Computed values

When Na2ZnS2 (Ibam) (temperature: 300, bands: hse06, carriers: holes, doping: 19) is calculated with phonons at Γ and the response to a field (r²SCAN), the low-frequency dielectric constant used as input to AMSET is 10.9 and the effective phonon energy for polar optical scattering is 33 meV.

When NbRa2TlO6 (Fm-3m) (temperature: 300, carriers: electrons, doping: 19) is calculated with r²SCAN, the low-frequency dielectric constant used as input to AMSET is 38.5, the effective phonon energy for polar optical scattering is 58 meV and the longitudinal modulus used as AMSET input is 224 GPa.

We ran phonons at Γ and the response to a field (r²SCAN) on LiAsSeS (Cc) and found that its low-frequency dielectric constant used as input to AMSET is 24.2 and its effective phonon energy for polar optical scattering is 29 meV.

We ran phonons at Γ and the response to a field (r²SCAN) on Be2GeO4 (P-1) (temperature: 300, bands: hse06, carriers: electrons, doping: 19) and found that its low-frequency dielectric constant used as input to AMSET is 6.9 and its effective phonon energy for polar optical scattering is 82 meV.

When BeKB2N3 (Cmcm) (temperature: 300, bands: hse06, carriers: holes, doping: 19) is calculated with phonons at Γ and the response to a field (r²SCAN), the low-frequency dielectric constant used as input to AMSET is 6.9 and the effective phonon energy for polar optical scattering is 28 meV.

We ran phonons at Γ and the response to a field (r²SCAN) on GaKSbH (Pmn21) (temperature: 300, bands: hse06, carriers: electrons, doping: 19) and found that its low-frequency dielectric constant used as input to AMSET is 9.4 and its effective phonon energy for polar optical scattering is 28 meV.

When β-InSe is calculated with phonons at Γ and the response to a field (r²SCAN+rVV10), the low-frequency dielectric constant used as input to AMSET is 9.5 and the effective phonon energy for polar optical scattering is 26 meV.

We ran phonons at Γ and the response to a field (r²SCAN) on BaMg2Bi2 (P-3m1) (temperature: 300, bands: hse06, carriers: electrons, doping: 19) and found that its low-frequency dielectric constant used as input to AMSET is 16.4 and its effective phonon energy for polar optical scattering is 18 meV.

When 2H-MoSeS (P63mc) (temperature: 300, bands: hse06, carriers: holes, doping: 19) is calculated with phonons at Γ and the response to a field (r²SCAN+rVV10), the low-frequency dielectric constant used as input to AMSET is 12.7 and the effective phonon energy for polar optical scattering is 35 meV.

We ran phonons at Γ and the response to a field (r²SCAN) on beta-Si3N4 (P63/m) (temperature: 300, bands: hse06, carriers: electrons, doping: 19) and found that its low-frequency dielectric constant used as input to AMSET is 7.7 and its effective phonon energy for polar optical scattering is 104 meV.

When defect chalcopyrite ZnGa2Te4 (I-4) (temperature: 300, bands: hse06, carriers: holes, doping: 19) is calculated with phonons at Γ and the response to a field (r²SCAN), the low-frequency dielectric constant used as input to AMSET is 11.6 and the effective phonon energy for polar optical scattering is 24 meV.

When Cu3K3P2 (R-3m) (temperature: 300, carriers: electrons, doping: 19) is calculated with r²SCAN, the low-frequency dielectric constant used as input to AMSET is 10.9, the effective phonon energy for polar optical scattering is 18 meV and the longitudinal modulus used as AMSET input is 48 GPa.

When Mg6SbPN2 (P4/mmm) (temperature: 300, carriers: holes, doping: 19) is calculated with phonons at Γ and the response to a field (r²SCAN+rVV10), the low-frequency dielectric constant used as input to AMSET is 33.9 and the effective phonon energy for polar optical scattering is 40 meV.

When NdCsO2 (P63/mmc) is calculated with phonons at Γ and the response to a field (PBEsol), the low-frequency dielectric constant used as input to AMSET is 20.0 and the effective phonon energy for polar optical scattering is 50 meV.

When Al4Ga2O9 (P-3c1) (temperature: 300, bands: hse06, carriers: holes, doping: 19) is calculated with phonons at Γ and the response to a field (r²SCAN), the low-frequency dielectric constant used as input to AMSET is 11.3 and the effective phonon energy for polar optical scattering is 90 meV.

We ran r²SCAN on CuAu-ordered AlCuSe2 (temperature: 300, carriers: holes, doping: 19) and found that its low-frequency dielectric constant used as input to AMSET is 8.9, its effective phonon energy for polar optical scattering is 39 meV and its longitudinal modulus used as AMSET input is 114 GPa.

When Be3ZnSe4 (I-42m) (temperature: 300, bands: hse06, carriers: holes, doping: 19) is calculated with phonons at Γ and the response to a field (r²SCAN), the low-frequency dielectric constant used as input to AMSET is 8.1 and the effective phonon energy for polar optical scattering is 48 meV.

When SnICl (Pnma) (temperature: 300, bands: hse06, carriers: holes, doping: 19) is calculated with phonons at Γ and the response to a field (r²SCAN+rVV10), the low-frequency dielectric constant used as input to AMSET is 39.2 and the effective phonon energy for polar optical scattering is 17 meV.

When Ge2SbP3 (Pnma) (temperature: 300, bands: hse06, carriers: holes, doping: 19) is calculated with phonons at Γ and the response to a field (r²SCAN+rVV10), the low-frequency dielectric constant used as input to AMSET is 11.4 and the effective phonon energy for polar optical scattering is 37 meV.

When ZnBeI4 (I-4) (temperature: 300, bands: hse06, carriers: holes, doping: 19) is calculated with phonons at Γ and the response to a field (r²SCAN+rVV10), the low-frequency dielectric constant used as input to AMSET is 5.9 and the effective phonon energy for polar optical scattering is 24 meV.

We ran phonons at Γ and the response to a field (r²SCAN+rVV10) on GaCuI4 (I-4) (temperature: 300, bands: hse06, carriers: holes, doping: 19) and found that its low-frequency dielectric constant used as input to AMSET is 6.2 and its effective phonon energy for polar optical scattering is 17 meV.

When ThH2I2 (P-3m1) (temperature: 300, carriers: holes, doping: 19) is calculated with phonons at Γ and the response to a field (r²SCAN+D4), the low-frequency dielectric constant used as input to AMSET is 10.7 and the effective phonon energy for polar optical scattering is 27 meV.

We ran phonons at Γ and the response to a field (r²SCAN) on antifluorite Li2S (Fm-3m) and found that its low-frequency dielectric constant used as input to AMSET is 7.2 and its effective phonon energy for polar optical scattering is 58 meV.

We ran phonons at Γ and the response to a field (r²SCAN) on InNaS2 (R-3m) (temperature: 300, bands: hse06, carriers: holes, doping: 19) and found that its low-frequency dielectric constant used as input to AMSET is 13.7 and its effective phonon energy for polar optical scattering is 37 meV.

When ZnBe4Se5 (R3m) (temperature: 300, bands: hse06, carriers: holes, doping: 19) is calculated with phonons at Γ and the response to a field (r²SCAN), the low-frequency dielectric constant used as input to AMSET is 7.9 and the effective phonon energy for polar optical scattering is 52 meV.

We ran phonons at Γ and the response to a field (r²SCAN+rVV10) on Pt2PdS6 (P21/c) (temperature: 300, bands: hse06, carriers: holes, doping: 19) and found that its low-frequency dielectric constant used as input to AMSET is 10.8 and its effective phonon energy for polar optical scattering is 27 meV.

We ran phonons at Γ and the response to a field (PBEsol) on CuHoS2 (P3m1) (temperature: 300, carriers: holes, doping: 19) and found that its low-frequency dielectric constant used as input to AMSET is 15.4 and its effective phonon energy for polar optical scattering is 32 meV.

When AlSn2TaO6 (R3) (temperature: 300, carriers: holes, doping: 19) is calculated with phonons at Γ and the response to a field (r²SCAN+rVV10), the low-frequency dielectric constant used as input to AMSET is 13.3 and the effective phonon energy for polar optical scattering is 62 meV.

When CuBSe2 (P-4m2) (temperature: 300, carriers: holes, doping: 19) is calculated with r²SCAN, the low-frequency dielectric constant used as input to AMSET is 11.5, the effective phonon energy for polar optical scattering is 48 meV and the longitudinal modulus used as AMSET input is 164 GPa.

We ran phonons at Γ and the response to a field (r²SCAN+rVV10) on AuCl (Cmme) (temperature: 300, carriers: holes, doping: 19) and found that its low-frequency dielectric constant used as input to AMSET is 5.8 and its effective phonon energy for polar optical scattering is 19 meV.

We ran phonons at Γ and the response to a field (r²SCAN+rVV10) on ZnCd3Te4 (I-42m) (temperature: 300, bands: hse06, carriers: electrons, doping: 19) and found that its low-frequency dielectric constant used as input to AMSET is 10.5 and its effective phonon energy for polar optical scattering is 21 meV.

When Bi2S3 (P-3m1) (temperature: 300, bands: hse06, carriers: electrons, doping: 19) is calculated with phonons at Γ and the response to a field (r²SCAN+D4), the low-frequency dielectric constant used as input to AMSET is 52.3 and the effective phonon energy for polar optical scattering is 32 meV.